DFT results

* NiGaCr$_{4}$Se$_{8}$ (F-43m, cubic): r²SCAN net magnetization 0.00 μB/atom
* NaPdNp2Se4 (Cmcm): r²SCAN net magnetization 0.90 μB/atom